Calculated properties

Calculations on Mn2SnS4 (manganese tin sulfide) [Cmmm] with PBEsol+SOC yield a net moment of 0.0 μB per atom.
With HISS, we obtain for NaSmO2 [I41/amd] a net moment of 1.2 μB per atom.
With GGA-PBEsol, we obtain for intermetallic YAu5 [F-43m] (remark: without LO-TO splitting) a top optical phonon of 238 cm⁻¹.
Calculations on Al2Te5 (aluminum telluride) [I4/m] with r2SCAN+D4 yield a static permittivity of 19.
With GGA-PBEsol, we obtain for CsIn4Br5 (cesium indium bromide) [I4/m] a mean electronic relative permittivity of 5.445 and a long-wavelength refractive index (mean over directions) of 2.333.
With GGA-PBEsol, we obtain for rhombohedral Al4C3 [R-3m] (-1% uniaxial strain along [1-100]) a computed smallest direct gap of 1.926 eV.
Calculations on intermetallic Mg7In [Fm-3m] with PET-MAD-S 1.6 (machine-learned potential) yield an energy of formation of -0.1 eV per atom.
With PBEsol+D3(BJ), we obtain for Ba2CuAuO4 (barium copper gold oxide) [P4/mmm] (-2% isotropic strain within the (100) plane) a density of states within about 0.2 eV of the Fermi level of 0.708 states/eV per atom and a largest spin moment on one atom of 0.000 μB.
Calculations on intermetallic CaPdAg4 [F-43m] with r²SCAN yield a volume of 19 Å³ per atom.
Calculations on Mg2HgZnTe4 (magnesium mercury zinc telluride) [Pmm2] (+1.6% equibiaxial strain in (100), other strain components zero) with r2SCAN+D3(BJ) yield a lowest optical phonon at the zone centre (negative if imaginary) of 27.21 cm⁻¹, a mean electronic relative permittivity of 7.082 and a long-wavelength refractive index (mean over directions) of 2.661.
Calculations on intermetallic Ti3Ga5 [Pmmm] with HSE12 yield a computed band gap of 0.0 eV.
Calculations on intermetallic LaGd2In [P4/mmm] with PBEsol+SOC (remark: not the ground state) yield a computed band gap of 0.0 eV.
Calculations on Ag2VAsO6 [P-1] with HISS yield a computed band gap of 3.5 eV.
Calculations on intermetallic Sr2RuGa [R3m] (at p = 4.5 GPa) with r²SCAN yield a density of states within about 0.2 eV of the Fermi level of 0.816 states/eV per atom and a mean Fermi velocity of 3.332 10⁵ m/s.
With MACE-MPA-0 (machine-learned potential), we obtain for intermetallic Hf3Ir6Zn2Ga [Immm] a shear modulus (Hill average) of 84.39 GPa, a Young's modulus (Hill average) of 225.9 GPa, a Poisson's ratio (Hill average) of 0.339, a longitudinal speed of sound in a polycrystal of 4.552 km/s, a transverse speed of sound in a polycrystal of 2.248 km/s and an elastic Debye temperature of 300.4 K.
Calculations on cadmium metastannate [Cmcm] with GGA-PBEsol yield an energy of formation of -1.4 eV per atom.